| Formula | Space group | Method | Net magnetic moment [μB/atom] |
|---|---|---|---|
| FeRu2Ir intermetallic | Pnma, No. 62 | DFT-r2SCAN | 0.00 |
| V4Ir5Zn intermetallic | P4/mmm, No. 123 | DFT-r2SCAN | 0.00 |